First-principles data

InGaZnO4 (P2/m), Pt on Ga's site, Ga and Zn ordered in rows, charge +2, spin 1/2, about C1 symmetry, nucleus: Pt with 5 O at 1.85 to 2.03 Å, part of the defect and with the most spin | r²SCAN on HSE06 geometries (remark: transition-metal guests' couplings missed their lab check; much of the isotropic part may be the PAW potential's error; the orbital term is left out, and may be large; in a test radical the isotropic part was over 25% off the all-electron value) | average of the three principal values of the ¹⁹⁵Pt hyperfine tensor -683 MHz
cobalt metal (P6$_{3}$/mmc, No. 194), free-standing (0001) nanofilm (thickness 1.19 nm), conduction along [11$\bar{2}$0] at 300 K, 6 atomic planes thick | DFT (PBEsol) (remark: not checked against measurements; a lower magnetic state may have been missed) | G$_{ball}$/W (ΔE$_{F}$ = -0.2 eV) 16.1 G₀/nm | G$_{ball}$/W (ΔE$_{F}$ = -0.1 eV) 17.0 G₀/nm | G$_{ball}$/W (ΔE$_{F}$ = +0.1 eV) 19.6 G₀/nm | G$_{ball}$/W (ΔE$_{F}$ = +0.2 eV) 20.5 G₀/nm
α-aluminium oxide, N dopant on an O site paired with a N dopant on an O site, charge +2, spin 1, about C1 symmetry, nucleus: Al with 5 O at 1.84 to 1.97 Å and 1 N at 2.05 Å, 2.05 Å from the atom with the most spin | hybrid DFT (HSE06) (remark: the isotropic part lacks core polarization) | principal ²⁷Al hyperfine coupling of smallest magnitude 17.0 MHz | intermediate-magnitude principal component of A(²⁷Al) 17.3 MHz | principal ²⁷Al hyperfine coupling of largest magnitude 28.5 MHz
hexagonal La$_{2}$O$_{3}$ with a bare (0001) surface, N atom (in C2H6N; bonded to 2 C, and to 2 La of the surface) of the adsorbed product of the step Hf(NMe2)4 → Hf(NMe2)3* + NMe2*, coverage 0.83 × 10¹⁴ cm⁻² | r²SCAN ΔSCF on r²SCAN+rVV10 geometries (remark: its lab check passed, but had no case like this; the product may have lower forms; a little less sure, as it converged slowly) | N 1s XPS peak position on a binding-energy scale zeroed at the adsorbate-free surface's vacuum level and calibrated with one measured line 401.89 eV
silyl-transfer reaction SiH$_{2}$Cl$_{2}$ + SiH$_{4}$ → SiH$_{3}$SiH$_{2}$Cl + HCl in the gas phase | PW6B95-D3(BJ)//ωB97X-D3(BJ) (remark: not checked against measurements) | ΔH$_{rxn}$ at 298 K 95.4 kJ mol⁻¹
(0001) surface of β-Si$_{3}$N$_{4}$ terminated by NH$_{2}$ (6.0 nm⁻²) and NH (6.0 nm⁻²), etch step (*N)2SiF2 + HF(g) + MeOH(g) → (*N)SiF3 + *NH + CH3OH(g) (HF breaking the Si-N back bond, with MeOH as the proton's relay; once the site has reacted with 1 HF; the site also has a dative bond to *NH2), 1.50 nm² surface cell | r²SCAN+rVV10 (remark: not checked against measurements) | ΔE$_{rxn}$ with reactants and products at infinite separation -0.72 eV | energy of the adsorbed products relative to the separated reactants -1.27 eV
third transition state in the aqueous cleavage of the Si-N bond of SiH(NH2)2-NHSiH3 (a cluster model of hydrogen-rich nitride or polysilazane) by HF with H3O⁺, 3 further explicit waters, etchant at 1 mol/L, its parts already together, associative path; at this point: 3 H transfers | ωB97M-V/SMD//B3LYP-D4 | Si-N Wiberg bond order (bond to the leaving group) 0.61 | net atomic charge of the silicon centre from intrinsic atomic orbitals 1.55 e | charge of the departing N atom in the intrinsic atomic orbital basis -1.16 e
indium monoarsenide (F$\bar{4}$3m, No. 216), Sb substituting for As at the (110) antiphase boundary, translated along the interface relative to the ideal geometry, total charge 0 | HSE06 on r²SCAN geometries (remark: not checked against measurements; the reference site may not be converged) | ΔE$_{seg}$ (site adjacent to the fault plane, nearest position, negative = segregation favored) -0.183 eV
vitreous AlN, reaction Al-N + H2 → Al-H + H-N of one molecule with one Al-N bond, one 1.79 Å bond screened for low product energy, nearest neighbours 4 N for the attacked Al and 3 Al for the leaving N, whose remaining bonds lie 107° and 136° from this one | r²SCAN on r²SCAN+rVV10 geometries (remark: barely checked against measurements; a learned potential made the glass; probably about 0.2 eV too low, to judge by coupled cluster on molecules; the search is unsure in glasses with a metal; the attacked bond doesn't fully break) | ΔE‡ (relative to the separated gas molecule and glass) 1.79 eV | E$_{a}$ (from the molecule's lowest state next to the bond) 0.45 eV
pristine Ru(0001), reaction [C5H7O2]* + Ru(cymene)(chd) → [C5H7O2]Ru(cymene)* + chd (Ru(cymene)(chd) = (1,3-cyclohexadiene)(p-cymene)ruthenium) at a full inhibitor layer of acetylacetone (enol) (bound by Hacac → C5H7O2* + ½ H2; 2.5 per nm²), less one molecule per cell,, 1.57 nm² supercell | optB88-vdW//r²SCAN+rVV10 (remark: not checked against measurements; a spectator ligand has slipped on or left its metal; other bonds change too) | reaction energy between isolated reactants and isolated products -0.06 eV
bimolecular gas-phase exchange IrF$_{6}$ + Al(CH$_{3}$)$_{2}$Cl → IrClF$_{5}$ + Al(CH$_{3}$)$_{2}$F | CCSD(T)//ωB97X-D3(BJ) (remark: not checked against measurements; strong spin-orbit coupling is left out) | ΔH$_{rxn}$ at 298 K -65.1 kJ mol⁻¹
monoclinic hafnium dioxide (P2$_{1}$/c, No. 14), O vacancy paired with a La dopant on a Hf site, net charge +1, at the O lattice position having 3 Hf atoms 2.04 to 2.14 Å away | DFT (r2SCAN) | QTAIM charge of a single O atom 2.3 Å away from the defect centre -1.29 e | average Bader charge of 2 O atoms 2.5 Å from the defect center -1.31 e | average Bader charge of 2 O atoms 2.6 Å from the defect center -1.33 e | QTAIM charge of a single Hf atom 2.8 Å away from the defect centre 2.58 e | net Bader charge of one oxygen atom located 3.0 Å from the center of the defect, for the lower-valued of 2 kinds of site there -1.38 e | average Bader charge of 2 O atoms 3.0 Å from the defect center (higher-valued of 2 types at that distance) -1.32 e
pristine W(110), reaction HfCp(NMe2)3 → Hf(C5H5)(NMe2)2* + NMe2* (HfCp(NMe2)3 = (cyclopentadienyl)tris(dimethylamido)hafnium) at a full inhibitor layer of benzaldehyde (bound by benzaldehyde → C7H5O* + ½ H2; 2.0 per nm²), supercell area 1.48 nm², p$_{gas}$ = 10 Pa | transition-state theory on rev-vdW-DF2//r²SCAN+rVV10 (remark: not checked against measurements; from a constrained structure, not a true saddle; the final products' energy is unknown; the inhibitors move aside, over an unknown barrier; with estimated vibrations) | log10(net TOF / s⁻¹) at 150 °C, without competing reactions -36.0 | log10(net TOF / s⁻¹) at 250 °C, without competing reactions -30.4 | log10(net TOF / s⁻¹) at 350 °C, without competing reactions -26.7
HMe-amd adsorbed on Rh(111), HMe-amd: N,N'-dimethylacetamidine | detailed balance with unit sticking on rev-vdW-DF2 (remark: this method missed its lab check on binding energies) | log10(k$_{des}$/s⁻¹) at 200 °C -1.2 | log10(k$_{des}$/s⁻¹) at 300 °C 2.5 | log10(k$_{des}$/s⁻¹) at 400 °C 5.1
gaseous RuHF2, name: difluorohydridoruthenium | ωB97X-D3(BJ) | harmonic wave number ν̃ of vibration 1 of 6 in order of increasing energy 176 cm⁻¹ | harmonic wave number ν̃ of vibration 2 of 6 in order of increasing energy 178 cm⁻¹ | harmonic wave number ν̃ of vibration 3 of 6 in order of increasing energy 623 cm⁻¹ | harmonic wave number ν̃ of vibration 4 of 6 in order of increasing energy 646 cm⁻¹ | harmonic wave number ν̃ of vibration 5 of 6 in order of increasing energy 702 cm⁻¹ | harmonic wave number ν̃ of vibration 6 of 6 in order of increasing energy 2214 cm⁻¹
amorphous SiO$_{2}$ with 4.1 OH/nm², reaction O-H* + SiMe3(NC4H8) → O-SiMe2(NC4H8)* + CH4 (first ligand exchange), 1.45 nm² surface cell | ωB97M-V//r²SCAN+rVV10 (remark: not checked against measurements; one patch of a glass that a learned potential made; the reference surface relaxed to a lower form) | pre-reaction adsorption energy, negative when bound -1.09 eV | energy of the separated products relative to the separated reactants -1.82 eV | reaction energy ΔE, separated reactants → separated products, at the most favorable site found -2.26 eV | reaction energy ΔE, separated reactants → adsorbed products (before desorption) -1.95 eV | desorption energy of the gaseous product 0.13 eV
clean InN(10-10), reaction In(CH3)3(g) → In(CH3)2* + CH3* (dissociative adsorption; In(CH3)2 goes to the N atom and CH3 to the In atom) at two bonded surface atoms (bare In and bare N), 1.61 nm² cell | r²SCAN+rVV10 | ΔZPE_ads before reaction 0.03 eV | zero-point vibrational energy (ZPVE) correction to the reaction energy of the product relative to the separated reactants 0.06 eV
the reaction Mo(CH2CHCH2)Cp(CO)* → Mo(CH2CHCH2)(Cp)* + CO* on Mo(111) | r²SCAN+rVV10//rev-vdW-DF2 (remark: the same calculation in rev-vdW-DF2 missed its lab check) | activation energy from the adsorbed reactant 0.01 eV
an isolated pair of neutral Na and Kr atoms, lowest electronic state found, relative to the separate atoms | scalar-relativistic Hartree-Fock (remark: not checked against measurements) | interaction energy at a separation of 1.8 Å 5.407 eV | interaction energy at a separation of 2 Å 2.753 eV | interaction energy at a separation of 2.2 Å 1.454 eV | interaction energy at a separation of 2.4 Å 0.820 eV | interaction energy at a separation of 2.6 Å 0.503 eV | interaction energy at a separation of 2.8 Å 0.337 eV
amorphous In-Zn oxide (In:Zn = 2:1), O atom (bonded to 1 In and 3 Zn; 2.94 Å from the defect) at an O vacancy holding two H (charge +2; as one H on metal and a hydroxyl; the missing O was bonded to 2 In and 2 Zn; nearest metals In at 2.0 Å, Zn at 2.1 Å, In at 2.7 Å, Zn at 3.3 Å and Zn at 3.4 Å) | HSE06 on r²SCAN geometries (remark: such values missed their lab check; a learned potential made the glass) | nuclear quadrupole coupling constant C_Q of ¹⁷O -0.68 MHz
polar orthorhombic (Pca21) ZrO$_{2}$ with Sc on 6.25% of the cation sites and compensating vacancies on 1.56% of the O sites, (111) film, -2% biaxial strain, Zr$_{30}$Sc$_{2}$O$_{63}$ SQS cell, homogeneous polarization switching with polar and spacer layers interchanged | r²SCAN+rVV10 (remark: this method missed its lab check; real films switch at far lower fields) | forward intrinsic coercive field (maximum-slope estimate from the switching path) 9.5 MV/cm | homogeneous-switching coercive field from the path's steepest slope, backward 6.9 MV/cm
clean Si(001)-(2×1) surface, band of the Si-H stretch of SiH3 bonded to Si (the lower in wavenumber of 2 such; one mode per cell) at the reacting site after the step Si2H6(g) → Si2H5* + H* (at the two atoms of one dimer (bare Si and bare C)), cell area 2.4 nm² | DFT (PBEsol) (remark: not checked against measurements; the product may have lower forms; rough, from few k-points) | IR band intensity per simulation cell (sum over both field directions parallel to the surface) 910 km/mol
the reaction Hf(N(CH3)2)3(NH2)* → Hf(N(CH3)2)2(NH2)* + N(CH3)2* on Hf/N-terminated HfN(100) | harmonic transition-state theory on rev-vdW-DF2 (remark: this method missed its lab check on barriers) | log10 of the rate constant of the forward reaction in s⁻¹ at 200 °C 0.6 | log10 of the rate constant of the forward reaction in s⁻¹ at 300 °C 2.9 | log10 of the rate constant of the forward reaction in s⁻¹ at 400 °C 4.5
Y$_{2}$Ni$_{2}$Ga (Immm, No. 71), r2SCAN-optimized geometry with lattice parameters a < b < c | DFT (PBEsol) | Sharvin conductance per unit area through the (111) plane 0.557 ×10¹⁵ S/m²
vacuum-separated Hf$_{0.5}$Zr$_{0.5}$O$_{2}$ (101) slab containing 8 cation planes and constructed from the non-centrosymmetric orthorhombic structure (space group Pca2_1), 1 H$_{2}$O adsorbed per side and 1 H⁺ moved to the negative side from the positive side for every 37 Å², alternately stacked Hf and Zr planes, polar direction parallel to c | one-shot HSE06 on r²SCAN+rVV10 orbitals and geometries (remark: not checked against measurements; sensitive to the arrangement of H; the k-mesh can miss a band edge) | electron affinity E$_{vac}$ − E$_{C}$ (bulk E$_{C}$, surface with positive bound polarization charge) 1.32 eV | electron affinity from the bulk CBM at the negative polar surface 1.60 eV
the aqueous cleavage of the Si-O bond of Si(OH)3-OGe(OH)3 (a cluster model of SiGe's oxide) by OH⁻, 3 further explicit waters, etchant at 1 mol/L, associative path | ωB97M-V/SMD//B3LYP-D4 (remark: this method missed its lab check; the change with temperature is unreliable) | maximum Gibbs energy rise from the reactants or any minimum to a later transition state at 80 °C 49.7 kJ mol⁻¹ | log₁₀(k$_{TST}$/s⁻¹) per bond (80 °C, [etchant] = 1 M) 5.5
Al-doped antipolar orthorhombic Pbca ZrO$_{2}$ with 6.25% Al on the cation sites and 1.56% charge-compensating O vacancies on the O sites, epitaxially strained to the (001) plane of the polar phase at 0% biaxial strain, in its own lowest-energy orientation, single Zr$_{30}$Al$_{2}$O$_{63}$ SQS | r²SCAN+rVV10 (remark: not checked against measurements) | short lattice constant of the pseudocubic cell 5.019 Å | intermediate-length cell edge in the pseudocubic setting 5.044 Å | longest pseudocubic lattice parameter 5.257 Å
amorphous In-Ga-Zn oxide (In:Ga:Zn = 2:3:1), Ga atom (bonded to 5 O at 1.90 to 2.02 Å), defect-free, quenched sample 2 | r²SCAN with semicore states (remark: such values missed their lab check; a learned potential made the glass) | C_Q(⁷¹Ga) 17.1 MHz
short-circuited NbN(111)/wz-AlN(0001)/NbN(111) heterostructure with each electrode terminated by its Nb plane, single-domain slab with 8 cation planes, NbN in the NaCl structure strained to fit it, atomically abrupt interfaces | self-consistent HSE06 on r²SCAN+rVV10 geometries (remark: the same calculation in HSE06 missed its lab check; an electrode reconstructed; a hybrid is unreliable in the metal) | electron barrier Φ$_{e}$ at the interface with negative bound polarization charge 3.00 eV | electron injection barrier at the electrode to which the polarization points 2.48 eV | hole SBH at the interface on the tail side of the polarization vector 2.65 eV | φ$_{Bp}$ at the interface where P points from the film into the electrode 3.18 eV
Si$_{3}$H$_{8}$* → SiH$_{3}$SiHSiH$_{3}$* + H* on the Si-terminated Mo$_{3}$Si(110) surface | r²SCAN+rVV10//rev-vdW-DF2 (remark: the same calculation in rev-vdW-DF2 missed its lab check; it probably has a faster way to split) | activation energy from the adsorbed reactant 0.39 eV | transition-state energy relative to the gas-phase reactant -1.87 eV
iridium (Fm$\bar{3}$m, No. 225), (211) face | rev-vdW-DF2 (remark: not checked against measurements) | E$_{surf}$ 3.09 J/m^2
non-polar orthorhombic (Pbcn) Hf0.5Zr0.5O2 with Y on 3.12% of the cation sites and Ta on 3.12% of the cation sites, stress-free, one quasi-random Hf15Zr15YTaO64 cell | r²SCAN+rVV10 | mean net Bader charge of Y 2.27 e | mean net Bader charge of Hf 2.74 e | mean net Bader charge of Zr 2.70 e | mean net Bader charge of Ta 3.05 e | mean net Bader charge of O -1.36 e